r²SCAN run on Sc₃TaN₄ (space group Pm3̄m, cubic) finished: bulk modulus = 253 GPa
r²SCAN run on Ni₂Ga₂Al(0001) slab (space group P3̄m1, trigonal), no spin finished: E_surf = 1.6 J/m2